DFT results

r²SCAN+rVV10 predicts that LaInO₃ (100) [Pnma] with a SrHfO₃ (001) [Pnma] overlayer has a work per unit area to separate the interface into two free surfaces of 2.92 J/m^2, a shortest distance across the interface of 2.08 angstrom and an interface dipole Δ of -0.0174 eV.

r²SCAN+rVV10 gives 6H SiC (101̄0) with a TaC (100) [Fm3̄m] overlayer a shortest distance across the interface of 1.91 angstrom and an interface dipole Δ of -1.43 eV.